At the r2SCAN+rVV10 level, TaNbTe2I2 (Imm2) shows an average volume per atom of 29.0 Å3/atom. According to r2SCAN meta-GGA, CsKAsP2 (Fmmm) has an average volume per atom of 34.2 Å3/atom.